Relaxed structures from a DFT study of a Ga vacancy near the interface of HfO2 on GaAs(110)

They can include metastable forms and reference structures, such as a clean host or a free molecule. Learned potentials proposed many of the starting structures, and made any amorphous part.

A periodic cell (As48Ga47H4Hf39O78, charge -1), relaxed in HSE06:
216
Lattice="11.3358 0 0 0 12.0234 0 -0.0142 0.5917 27.5038" pbc="T T T"
As 7.067 0.109 0.014
Ga 8.218 2.272 0.139
As 1.248 0.095 0.316
As 6.901 4.38 0.299
Ga 2.842 2.028 0.445
As 1.341 4.031 0.443
Ga 8.71 10.365 0.505
Ga 2.671 10.144 0.584
Ga 8.525 6.159 0.663
As 1.291 8.073 0.725
As 7.348 8.311 0.661
Ga 2.64 6.026 0.803
Ga 5.864 0.158 2.215
As 9.824 2.183 2.204
Ga 0.015 0.219 2.427
As 4.306 2.109 2.435
Ga 5.645 4.177 2.43
As 4.313 10.235 2.384
Ga 11.313 4.104 2.478
As 4.3 6.221 2.534
Ga 5.71 8.234 2.518
As 9.964 6.153 2.594
As 9.99 10.22 2.563
Ga 0.012 8.183 2.804
Ga 8.513 2.142 4.312
As 7.114 0.134 4.37
As 1.453 0.208 4.429
Ga 2.9 2.177 4.448
As 7.069 4.145 4.425
As 1.461 4.196 4.431
Ga 2.813 10.135 4.387
Ga 2.77 6.309 4.497
As 7.124 8.162 4.506
Ga 8.569 10.147 4.545
Ga 8.536 6.11 4.607
As 1.298 8.273 4.836
As 9.928 2.192 6.334
Ga 5.679 0.141 6.364
Ga 5.661 4.179 6.441
Ga 11.289 4.265 6.386
As 4.224 10.207 6.424
Ga 0.037 0.158 6.451
As 4.271 2.171 6.473
As 4.243 6.219 6.481
As 10.068 6.403 6.457
Ga 5.672 8.219 6.476
As 10.062 10.114 6.516
Ga 8.506 2.178 8.333
As 1.229 8.247 8.289
As 7.14 12.162 8.332
As 1.438 4.225 8.355
As 7.08 4.194 8.439
Ga 8.578 6.164 8.355
Ga 2.767 10.131 8.437
As 1.423 0.192 8.491
Ga 2.828 2.188 8.46
Ga 2.761 6.295 8.45
As 7.107 8.179 8.468
Ga 8.599 10.126 8.491
As 9.967 2.22 10.32
Ga 0.053 4.228 10.347
Ga 5.678 12.169 10.312
Ga 5.603 4.197 10.407
As 9.929 6.205 10.426
Ga 5.644 8.234 10.434
As 4.184 10.215 10.445
As 4.241 2.16 10.463
As 4.212 6.239 10.48
Ga 0.13 8.146 10.454
As 10.006 10.149 10.524
Ga 0.009 12.211 10.523
Ga 8.474 2.292 12.226
As 7.274 12.186 12.19
As 1.521 4.176 12.318
Ga 8.394 6.223 12.328
As 7.006 4.217 12.419
As 7.012 8.232 12.453
Ga 8.566 10.119 12.494
Ga 2.74 10.209 12.481
Ga 2.909 2.132 12.568
Ga 2.969 6.155 12.631
As 1.45 8.12 12.563
As 1.36 12.237 12.63
Ga 5.68 12.103 13.925
Ga 11.326 4.498 14.142
As 10 2.343 14.183
As 9.666 6.245 14.396
Ga 11.183 8.199 14.413
As 4.153 10.242 14.408
Ga 5.69 4.168 14.52
Ga 5.637 8.249 14.506
As 4.347 2.063 14.556
Ga 11.124 12.239 14.615
As 9.795 10.198 14.684
As 4.282 6.187 14.751
H 8.962 2.4 15.285
O 1.131 5.036 15.454
O 6.478 11.698 15.601
H 6.587 8.471 15.733
O 7.014 4.136 15.964
O 0.4 8.021 16.321
O 0.079 0.75 16.512
Hf 4.368 11.953 16.609
Hf 8.325 5.621 16.727
Hf 1.57 6.262 16.819
O 8.658 7.903 17.213
O 9.062 3.826 17.303
Hf 10.235 9.076 17.326
O 6.533 6.309 17.438
Hf 7.226 11.62 17.386
O 3.079 1.215 17.466
O 5.859 1.208 17.471
O 2.734 10.779 17.483
Hf 10.388 2.34 17.642
Hf 6.923 2.879 17.626
O 3.239 7.505 17.636
O 8.531 1.322 17.701
O 2.896 4.932 17.71
O 5.367 10.531 17.767
O 8.973 10.668 17.818
O 5.094 3.795 17.866
Hf 4.638 5.957 18.012
O 0.259 5.569 18.074
Hf 1.297 12.219 18.058
O 1.08 2.48 18.211
Hf 3.208 3.039 18.389
Hf 3.702 9.317 18.474
O 8.723 5.96 18.734
O 0.06 10.438 18.673
Hf 7.424 7.573 18.925
O 10.816 0.952 19.13
O 10.622 7.961 19.064
O 5.278 7.762 19.23
O 7.254 11.798 19.493
Hf 10.547 5.954 19.649
Hf 9.326 11.716 19.598
O 7.157 3.231 19.665
O 10.417 3.475 19.679
O 2.152 9.095 19.866
O 7.672 9.281 19.874
O 1.937 0.695 19.985
O 4.341 2.157 20.047
O 4.915 5.242 19.988
O 2.25 3.764 20.055
O 4.213 10.365 20.215
Hf 0.719 2.425 20.437
Hf 0.16 9.175 20.375
Hf 6.281 10.487 20.655
O 7.25 6.827 20.827
Hf 8.777 3.405 20.935
O 8.939 1.262 20.978
Hf 5.528 3.466 20.975
O 0.667 6.386 21.054
O 10.121 10.613 21.084
Hf 3.492 0.603 21.246
O 9.4 5.297 21.23
Hf 5.261 6.812 21.258
O 3.29 7.074 21.452
Hf 2.264 5.171 21.573
O 5.422 12.112 21.615
O 10.056 8.059 21.689
Hf 3.121 9.171 21.745
O 5.286 8.834 21.883
O 0.163 1.294 22.086
O 0.899 3.697 22.119
O 7.218 4.337 22.122
O 4.107 4.28 22.25
O 1.14 8.923 22.229
O 7.53 10.855 22.343
O 2.893 1.873 22.592
Hf 8.17 6.265 22.587
O 3.053 11.069 22.558
O 5.927 2.321 22.714
Hf 9.199 9.582 22.752
Hf 9.671 0.903 22.873
O 9.316 2.995 22.857
Hf 0.198 7.255 23.073
O 5.875 6.514 23.179
O 7.742 8.274 23.338
O 1.777 5.899 23.387
Hf 6.257 12.278 23.407
O 9.983 6.064 23.623
Hf 0.954 2.414 23.75
O 10.028 11.151 23.802
Hf 5.799 8.65 23.917
O 7.911 1.142 24.045
Hf 4.226 3.041 23.97
Hf 7.604 3.186 24.025
O 3.529 8.852 23.953
O 10.258 8.606 24.19
O 5.542 10.607 24.3
O 4.59 0.951 24.483
O 7.808 5.327 24.484
O 10.721 1.448 24.613
Hf 3.415 11.372 24.556
O 1.721 12.436 24.666
O 2.425 3.222 24.837
O 4.011 5.038 24.793
O 0.182 4.235 24.902
O 5.922 3.536 25.018
Hf 5.818 5.682 25.211
O 0.884 7.284 25.17
Hf 2.034 5.253 25.299
O 0.958 9.877 25.338
Hf 9.816 5.097 25.385
Hf 11.31 11.671 25.411
O 5.693 7.622 25.561
Hf 2.545 8.542 25.692
O 8.813 3.384 25.792
Hf 10.734 8.576 26.103
O 3.42 10.32 26.309
O 3.116 6.767 26.414
O 9.745 6.784 26.573
O 10.014 10.433 26.601
H 3.888 2.592 26.789
H 6.444 8.859 26.962

A periodic cell (As48Ga47H4Hf39O78, charge -2, net moment 1 μB), relaxed in HSE06:
216
Lattice="11.3358 0 0 0 12.0234 0 -0.0142 0.5917 27.5038" pbc="T T T"
As 7.056 0.125 0.004
Ga 8.219 2.279 0.156
As 1.233 0.105 0.31
As 6.897 4.386 0.297
Ga 2.818 2.052 0.441
As 1.303 4.05 0.429
Ga 8.697 10.382 0.507
Ga 2.66 10.157 0.587
Ga 8.512 6.175 0.663
As 1.279 8.085 0.719
As 7.334 8.327 0.656
Ga 2.622 6.034 0.807
Ga 5.833 0.185 2.207
As 9.815 2.194 2.212
Ga 0.002 0.228 2.43
As 4.279 2.127 2.423
Ga 5.63 4.19 2.432
As 4.3 10.247 2.382
Ga 11.297 4.121 2.493
As 4.284 6.225 2.532
Ga 5.688 8.242 2.516
As 9.947 6.168 2.592
As 9.971 10.232 2.559
Ga 11.328 8.201 2.813
Ga 8.492 2.16 4.324
As 1.442 0.206 4.427
As 7.074 0.16 4.354
As 1.451 4.2 4.436
As 7.059 4.156 4.422
Ga 2.802 10.14 4.397
Ga 2.88 2.186 4.455
Ga 2.761 6.321 4.513
As 7.103 8.172 4.498
Ga 8.506 10.192 4.522
Ga 8.514 6.129 4.612
As 1.299 8.265 4.823
As 9.929 2.2 6.336
Ga 0.011 0.171 6.445
Ga 5.659 0.153 6.369
Ga 5.648 4.191 6.446
Ga 11.27 4.292 6.398
As 4.216 10.207 6.43
As 4.26 2.173 6.473
As 4.24 6.207 6.492
As 10.057 6.423 6.45
Ga 5.654 8.218 6.476
As 9.983 10.156 6.476
Ga 8.496 2.181 8.332
As 1.239 8.207 8.273
As 7.126 12.163 8.341
As 1.444 4.224 8.358
As 7.083 4.189 8.439
Ga 8.569 6.169 8.351
Ga 2.757 10.101 8.447
Ga 2.806 2.182 8.458
Ga 2.767 6.315 8.486
As 7.098 8.175 8.467
Ga 8.57 10.138 8.481
As 1.417 12.19 8.48
As 9.968 2.211 10.321
Ga 0.051 4.222 10.34
Ga 5.668 12.173 10.313
Ga 5.611 4.19 10.414
As 9.93 6.199 10.425
Ga 0.145 8.134 10.433
Ga 5.644 8.23 10.44
As 4.188 10.21 10.448
As 4.235 2.154 10.464
As 4.233 6.218 10.501
As 10.013 10.132 10.508
Ga 0.004 12.202 10.507
Ga 8.484 2.28 12.231
As 7.28 12.177 12.19
As 1.52 4.172 12.322
Ga 8.399 6.214 12.326
As 7.018 4.201 12.427
As 7.02 8.224 12.458
Ga 8.577 10.11 12.475
Ga 2.746 10.201 12.475
Ga 2.906 2.127 12.562
Ga 2.974 6.15 12.636
As 1.455 8.11 12.563
As 1.362 12.226 12.621
Ga 5.684 12.094 13.92
Ga -0.006 4.491 14.146
As 10.009 2.333 14.196
As 9.671 6.24 14.402
Ga 11.192 8.194 14.409
As 4.152 10.238 14.413
Ga 5.696 4.158 14.518
Ga 5.646 8.248 14.51
As 4.348 2.053 14.554
Ga 11.138 12.228 14.605
As 9.803 10.191 14.684
As 4.293 6.178 14.767
H 8.97 2.377 15.298
O 1.13 5.021 15.468
O 6.484 11.696 15.602
H 6.586 8.474 15.745
O 7.022 4.13 15.969
O 0.407 8.015 16.327
O 0.087 0.742 16.515
Hf 4.372 11.955 16.6
Hf 8.332 5.613 16.725
Hf 1.574 6.26 16.817
O 8.663 7.906 17.215
O 9.07 3.822 17.307
Hf 10.24 9.078 17.317
O 6.542 6.306 17.439
Hf 7.225 11.614 17.387
O 3.086 1.214 17.47
O 5.866 1.205 17.472
O 2.738 10.779 17.482
Hf 10.396 2.334 17.631
Hf 6.928 2.876 17.628
O 3.243 7.507 17.637
O 8.539 1.317 17.71
O 2.901 4.932 17.715
O 5.371 10.53 17.767
O 8.975 10.666 17.822
O 5.099 3.792 17.866
Hf 4.643 5.959 18.001
O 0.269 5.572 18.083
Hf 1.303 12.217 18.058
O 1.085 2.482 18.21
Hf 3.214 3.04 18.39
Hf 3.707 9.318 18.472
O 8.73 5.96 18.733
O 0.066 10.441 18.67
Hf 7.43 7.572 18.921
O 10.822 0.956 19.131
O 10.625 7.963 19.063
O 5.283 7.762 19.226
O 7.255 11.799 19.495
Hf 9.327 11.724 19.593
O 7.16 3.233 19.667
O 10.422 3.48 19.683
Hf 10.551 5.957 19.65
O 2.155 9.098 19.864
O 7.67 9.279 19.875
O 1.94 0.696 19.986
O 4.347 2.159 20.048
O 4.92 5.243 19.985
O 2.257 3.764 20.057
O 4.217 10.365 20.214
Hf 0.722 2.43 20.434
Hf 0.161 9.179 20.372
Hf 6.284 10.488 20.657
O 7.253 6.827 20.825
Hf 8.781 3.41 20.935
O 8.94 1.267 20.975
Hf 5.532 3.47 20.977
O 0.67 6.389 21.056
O 10.121 10.618 21.079
Hf 3.494 0.608 21.247
O 9.402 5.303 21.233
Hf 5.264 6.814 21.253
O 3.293 7.077 21.449
Hf 2.266 5.175 21.573
O 5.421 12.111 21.618
O 10.057 8.064 21.687
Hf 3.122 9.173 21.744
O 5.286 8.835 21.882
O 0.164 1.299 22.082
O 0.898 3.703 22.114
O 7.221 4.339 22.124
O 1.141 8.926 22.226
O 4.109 4.285 22.251
O 7.531 10.86 22.343
O 2.893 1.88 22.588
Hf 8.169 6.269 22.59
O 3.051 11.072 22.553
O 5.925 2.322 22.712
Hf 9.2 9.585 22.75
Hf 9.672 0.905 22.869
O 9.319 2.997 22.855
Hf 0.198 7.26 23.075
O 5.877 6.517 23.175
O 7.741 8.279 23.336
O 1.781 5.904 23.387
Hf 6.256 12.282 23.41
O 9.982 6.07 23.625
Hf 0.95 2.421 23.747
O 10.028 11.155 23.796
Hf 5.794 8.65 23.917
O 7.913 1.145 24.041
Hf 4.228 3.045 23.971
Hf 7.614 3.19 24.033
O 3.527 8.858 23.953
O 10.259 8.612 24.185
O 5.541 10.608 24.298
O 4.586 0.952 24.481
O 7.81 5.333 24.486
O 10.718 1.452 24.608
Hf 3.409 11.373 24.555
O 1.72 12.444 24.66
O 2.423 3.229 24.828
O 4.014 5.038 24.799
O 0.182 4.238 24.889
O 5.926 3.536 25.014
Hf 5.822 5.681 25.22
O 0.881 7.29 25.165
Hf 2.034 5.259 25.302
O 0.955 9.886 25.329
Hf 9.821 5.104 25.392
Hf 11.309 11.677 25.414
O 5.69 7.621 25.558
Hf 2.537 8.549 25.7
O 8.818 3.391 25.788
Hf 10.727 8.586 26.105
O 3.417 10.328 26.306
O 3.11 6.772 26.412
O 9.737 6.799 26.567
O 10.008 10.441 26.591
H 3.862 2.618 26.78
H 6.431 8.89 26.957

A periodic cell (As48Ga47H4Hf39O78, charge -3), relaxed in HSE06:
216
Lattice="11.3358 0 0 0 12.0234 0 -0.0142 0.5917 27.5038" pbc="T T T"
As 7.063 0.126 0.007
Ga 8.235 2.273 0.18
As 1.231 0.106 0.31
As 6.909 4.381 0.295
Ga 2.812 2.058 0.44
As 1.287 4.057 0.422
Ga 8.704 10.387 0.534
Ga 2.663 10.162 0.594
Ga 8.511 6.181 0.67
As 1.278 8.089 0.719
As 7.337 8.334 0.659
Ga 2.618 6.034 0.811
Ga 5.824 0.191 2.213
As 9.817 2.189 2.225
Ga 0.005 0.215 2.442
As 4.265 2.125 2.421
Ga 5.63 4.183 2.433
As 4.297 10.248 2.388
Ga 11.29 4.123 2.505
As 4.298 6.219 2.515
Ga 5.693 8.248 2.531
As 9.943 6.174 2.597
As 9.954 10.238 2.593
Ga 11.32 8.212 2.832
As 7.062 0.164 4.349
Ga 8.477 2.165 4.343
As 1.446 4.19 4.439
As 7.059 4.168 4.42
Ga 2.787 10.138 4.408
As 1.413 0.192 4.454
Ga 2.853 2.169 4.459
Ga 2.777 6.303 4.497
As 7.112 8.205 4.504
Ga 8.504 6.151 4.624
Ga 8.532 10.243 4.629
As 1.329 8.226 4.814
As 9.931 2.191 6.338
Ga 5.648 0.164 6.368
Ga 5.644 4.189 6.445
Ga 11.239 4.286 6.398
As 10.07 6.426 6.448
As 4.214 10.205 6.432
Ga 11.225 12.115 6.446
As 4.246 2.173 6.471
As 4.242 6.195 6.49
Ga 5.651 8.21 6.474
As 10.095 9.958 6.466
Ga 8.482 2.185 8.323
Ga 8.561 6.189 8.337
As 1.262 8.171 8.271
As 7.107 12.17 8.349
As 1.439 4.215 8.352
As 7.085 4.198 8.44
Ga 2.741 10.098 8.438
Ga 8.593 10.187 8.364
Ga 2.781 2.166 8.451
Ga 2.781 6.299 8.497
As 7.107 8.204 8.458
As 1.387 12.177 8.454
As 9.966 2.204 10.317
Ga 0.044 4.219 10.33
Ga 5.655 12.179 10.307
Ga 5.616 4.181 10.414
As 9.926 6.199 10.418
Ga 0.135 8.141 10.411
Ga 5.65 8.233 10.423
As 4.184 10.209 10.442
As 4.222 2.154 10.463
As 4.25 6.21 10.511
As 9.995 10.132 10.468
Ga 0.001 12.188 10.492
Ga 8.489 2.27 12.228
As 7.279 12.171 12.185
As 1.514 4.172 12.322
Ga 8.398 6.212 12.319
As 7.025 4.192 12.431
Ga 8.585 10.104 12.446
As 7.02 8.223 12.453
Ga 2.748 10.197 12.466
Ga 2.901 2.127 12.556
Ga 2.973 6.149 12.631
As 1.451 8.108 12.554
As 1.362 12.222 12.616
Ga 5.687 12.088 13.915
Ga -0.008 4.487 14.147
As 10.014 2.322 14.203
As 9.671 6.238 14.403
Ga 11.197 8.191 14.404
As 4.15 10.234 14.414
Ga 5.699 4.152 14.514
Ga 5.651 8.247 14.506
As 4.349 2.047 14.554
Ga 11.148 12.216 14.596
As 9.803 10.185 14.682
As 4.295 6.174 14.774
H 8.972 2.358 15.304
O 1.125 5.009 15.479
O 6.488 11.693 15.603
H 6.585 8.473 15.748
O 7.028 4.124 15.973
O 0.413 8.009 16.333
O 0.094 0.734 16.52
Hf 4.376 11.952 16.594
Hf 8.339 5.606 16.722
Hf 1.579 6.256 16.815
O 8.668 7.907 17.218
O 9.08 3.817 17.307
Hf 10.245 9.077 17.311
O 6.55 6.301 17.439
Hf 7.228 11.608 17.386
O 3.092 1.21 17.474
O 5.873 1.201 17.473
O 2.743 10.775 17.483
Hf 10.404 2.325 17.622
Hf 6.934 2.871 17.629
O 3.247 7.504 17.639
O 8.545 1.312 17.713
O 2.907 4.928 17.717
O 5.375 10.527 17.766
O 8.979 10.664 17.824
O 5.105 3.788 17.865
Hf 4.648 5.957 17.994
O 0.283 5.573 18.093
Hf 1.31 12.212 18.059
O 1.09 2.481 18.209
Hf 3.221 3.037 18.39
Hf 3.713 9.316 18.471
O 8.738 5.956 18.731
O 0.072 10.438 18.67
Hf 7.437 7.567 18.92
O 10.828 0.955 19.13
O 10.627 7.962 19.065
O 5.29 7.758 19.223
O 7.258 11.795 19.496
Hf 9.331 11.724 19.592
O 7.166 3.231 19.668
O 10.428 3.481 19.686
Hf 10.557 5.956 19.653
O 2.159 9.097 19.865
O 7.673 9.275 19.875
O 1.946 0.695 19.987
O 4.354 2.157 20.049
O 4.928 5.24 19.983
O 2.264 3.761 20.058
O 4.225 10.358 20.213
Hf 0.726 2.429 20.432
Hf 0.165 9.177 20.372
Hf 6.29 10.483 20.659
O 7.259 6.824 20.826
Hf 8.787 3.409 20.936
O 8.943 1.265 20.973
Hf 5.538 3.468 20.981
O 0.675 6.388 21.058
O 10.125 10.617 21.078
Hf 3.499 0.609 21.249
O 9.406 5.302 21.235
Hf 5.271 6.809 21.253
O 3.299 7.074 21.447
Hf 2.27 5.173 21.575
O 5.424 12.105 21.62
O 10.063 8.063 21.689
Hf 3.127 9.17 21.746
O 5.291 8.831 21.882
O 0.168 1.298 22.079
O 0.9 3.703 22.112
O 7.228 4.336 22.127
O 1.147 8.923 22.225
O 4.115 4.286 22.252
O 7.537 10.859 22.342
O 3.052 11.07 22.55
O 2.897 1.882 22.585
Hf 8.172 6.267 22.594
O 5.924 2.318 22.708
Hf 9.205 9.582 22.753
Hf 9.678 0.899 22.868
O 9.326 2.993 22.852
Hf 0.203 7.259 23.081
O 5.883 6.514 23.174
O 7.743 8.278 23.338
O 1.788 5.903 23.388
Hf 6.258 12.28 23.412
O 9.987 6.068 23.628
Hf 0.951 2.422 23.747
O 10.03 11.153 23.797
Hf 5.793 8.644 23.921
O 7.918 1.142 24.037
Hf 4.234 3.043 23.973
Hf 7.63 3.188 24.044
O 3.53 8.857 23.954
O 10.266 8.612 24.186
O 5.545 10.605 24.294
O 4.587 0.949 24.479
O 7.815 5.334 24.49
O 10.721 1.449 24.605
Hf 3.408 11.368 24.555
O 1.725 12.447 24.654
O 2.427 3.23 24.82
O 4.023 5.032 24.806
O 0.186 4.236 24.882
O 5.935 3.529 25.011
Hf 5.832 5.673 25.233
O 0.884 7.289 25.164
Hf 2.04 5.258 25.307
O 0.961 9.891 25.32
Hf 9.831 5.104 25.401
Hf 11.315 11.678 25.422
O 5.695 7.614 25.56
Hf 2.537 8.549 25.711
O 8.83 3.39 25.781
Hf 10.73 8.59 26.113
O 3.423 10.329 26.304
O 3.114 6.771 26.408
O 9.74 6.806 26.564
O 10.017 10.444 26.593
H 3.852 2.631 26.772
H 6.438 8.909 26.958

A periodic cell (As48Ga47H4Hf39O78, net moment 1 μB), relaxed in HSE06:
216
Lattice="11.3358 0 0 0 12.0234 0 -0.0142 0.5917 27.5038" pbc="T T T"
As 7.063 0.099 0.008
Ga 8.223 2.263 0.141
As 1.272 0.098 0.317
As 6.936 4.383 0.321
Ga 2.85 2.053 0.463
As 1.331 4.04 0.461
Ga 8.699 10.357 0.494
Ga 2.664 10.135 0.604
As 7.382 8.276 0.703
Ga 2.64 6.021 0.819
Ga 8.565 6.13 0.81
As 1.28 8.061 0.775
Ga 5.872 0.158 2.211
As 9.825 2.184 2.206
Ga 0.007 0.228 2.394
As 4.351 2.114 2.426
As 4.34 10.204 2.393
Ga 11.315 4.113 2.496
Ga 5.702 4.189 2.451
As 4.33 6.21 2.531
Ga 5.765 8.202 2.566
As 9.971 10.233 2.568
Ga 11.21 8.149 2.756
As 9.903 6.098 2.885
Ga 8.512 2.134 4.311
As 7.114 0.126 4.36
As 1.438 0.237 4.401
Ga 2.946 2.16 4.431
As 1.485 4.139 4.419
Ga 2.893 10.295 4.408
As 7.115 4.14 4.468
Ga 2.866 6.163 4.52
Ga 8.516 10.156 4.52
As 7.183 8.108 4.565
As 1.487 8.244 4.593
Ga 8.577 6.042 5.169
As 9.935 2.184 6.323
Ga 11.252 4.297 6.318
Ga 0.075 0.233 6.444
Ga 5.718 0.178 6.366
Ga 5.667 4.11 6.434
As 4.265 10.24 6.417
As 4.258 2.136 6.472
As 4.318 6.181 6.48
As 11.299 8.033 6.523
Ga 5.671 8.245 6.459
As 10.044 10.193 6.49
Ga 8.491 6.158 7.92
Ga 8.52 2.177 8.329
As 1.415 4.22 8.304
As 7.149 12.164 8.347
As 7.092 4.166 8.41
Ga 2.863 6.181 8.443
As 1.486 8.25 8.449
As 7.108 8.186 8.422
Ga 2.863 10.296 8.416
As 1.407 0.225 8.499
Ga 2.831 2.207 8.455
Ga 8.564 10.151 8.49
As 9.873 6.181 10.133
As 9.977 2.224 10.311
Ga 0.049 4.242 10.302
Ga 5.687 12.192 10.317
Ga 5.634 4.199 10.406
Ga 5.662 8.236 10.411
As 4.203 10.22 10.447
As 4.25 2.169 10.454
As 4.248 6.228 10.48
Ga 0.011 8.12 10.451
As 10.001 10.166 10.498
Ga 0.009 12.227 10.546
Ga 8.49 2.296 12.222
Ga 8.406 6.229 12.177
As 7.28 12.194 12.193
As 1.505 4.191 12.283
As 7.032 4.221 12.401
As 7.028 8.229 12.413
As 1.427 8.113 12.504
Ga 8.566 10.127 12.484
Ga 2.726 10.209 12.472
Ga 2.907 2.151 12.551
Ga 2.96 6.156 12.61
As 1.367 12.244 12.631
Ga 5.671 12.109 13.918
Ga 11.319 4.515 14.116
As 10.011 2.354 14.175
As 9.639 6.248 14.299
Ga 11.159 8.19 14.384
As 4.157 10.23 14.387
As 4.345 2.078 14.538
Ga 5.694 4.182 14.504
Ga 5.646 8.238 14.474
Ga 11.119 12.247 14.62
As 4.273 6.193 14.72
As 9.796 10.201 14.666
H 8.969 2.421 15.271
O 1.117 5.061 15.429
O 6.451 11.697 15.603
H 6.618 8.448 15.684
O 7.007 4.148 15.953
O 0.38 8.017 16.292
O 0.075 0.751 16.51
Hf 4.365 11.951 16.609
Hf 8.32 5.637 16.709
Hf 1.566 6.266 16.81
O 8.658 7.888 17.198
O 9.062 3.841 17.286
Hf 10.229 9.069 17.325
O 6.527 6.307 17.436
Hf 7.224 11.633 17.385
O 3.077 1.217 17.464
O 5.854 1.217 17.468
O 2.727 10.779 17.482
Hf 10.381 2.349 17.641
Hf 6.917 2.89 17.623
O 3.236 7.506 17.633
O 8.524 1.332 17.686
O 2.894 4.931 17.695
O 5.358 10.536 17.769
O 8.966 10.665 17.803
O 5.09 3.801 17.87
Hf 4.634 5.956 18.023
O 0.255 5.573 18.064
Hf 1.293 12.224 18.058
O 1.076 2.481 18.21
Hf 3.201 3.042 18.39
Hf 3.695 9.319 18.477
O 8.719 5.957 18.727
O 0.04 10.439 18.685
Hf 7.421 7.566 18.931
O 10.811 0.955 19.127
O 10.611 7.957 19.064
O 5.276 7.757 19.236
O 7.26 11.793 19.488
Hf 10.543 5.942 19.644
Hf 9.335 11.702 19.595
O 7.152 3.232 19.668
O 10.41 3.479 19.675
O 2.144 9.097 19.871
O 7.669 9.277 19.871
O 1.933 0.699 19.988
O 4.906 5.243 19.995
O 4.332 2.163 20.054
O 2.24 3.772 20.055
O 4.211 10.36 20.22
Hf 0.713 2.427 20.438
Hf 0.152 9.166 20.383
Hf 6.28 10.487 20.654
O 7.246 6.824 20.834
Hf 8.772 3.401 20.938
O 8.943 1.257 20.976
Hf 5.522 3.466 20.982
O 0.658 6.387 21.058
O 10.114 10.606 21.093
O 9.399 5.295 21.236
Hf 3.487 0.606 21.253
Hf 5.257 6.813 21.267
O 3.285 7.076 21.46
Hf 2.257 5.173 21.578
O 5.421 12.115 21.614
O 10.047 8.054 21.707
Hf 3.114 9.171 21.748
O 5.28 8.833 21.892
O 0.161 1.293 22.089
O 0.892 3.697 22.124
O 7.218 4.336 22.132
O 1.133 8.921 22.24
O 4.101 4.282 22.259
O 7.523 10.85 22.349
O 2.887 1.873 22.602
Hf 8.172 6.261 22.594
O 3.058 11.068 22.569
O 5.92 2.323 22.724
Hf 9.193 9.58 22.763
Hf 9.668 0.901 22.872
O 9.311 2.987 22.859
Hf 0.189 7.252 23.084
O 5.869 6.513 23.192
O 7.737 8.271 23.348
O 1.769 5.901 23.398
Hf 6.252 12.28 23.409
O 9.977 6.064 23.649
Hf 0.95 2.411 23.751
O 10.03 11.147 23.809
Hf 5.8 8.653 23.923
O 7.907 1.14 24.048
Hf 4.222 3.045 23.979
Hf 7.604 3.187 24.033
O 3.52 8.853 23.965
O 10.241 8.601 24.215
O 5.536 10.609 24.31
O 4.585 0.951 24.493
O 7.807 5.329 24.498
O 10.72 1.444 24.618
Hf 3.419 11.368 24.568
O 1.717 12.421 24.673
O 2.416 3.224 24.842
O 4.004 5.042 24.809
O 0.171 4.244 24.927
O 5.921 3.542 25.028
Hf 5.816 5.687 25.213
O 0.875 7.279 25.191
Hf 2.022 5.252 25.308
Hf 9.808 5.107 25.42
O 0.948 9.863 25.373
Hf 11.304 11.665 25.412
O 5.688 7.628 25.572
Hf 2.542 8.539 25.692
O 8.814 3.384 25.804
Hf 10.724 8.564 26.121
O 3.407 10.308 26.333
O 3.105 6.773 26.44
O 10.009 10.428 26.615
O 9.767 6.769 26.67
H 3.879 2.637 26.794
H 6.488 8.722 27.001
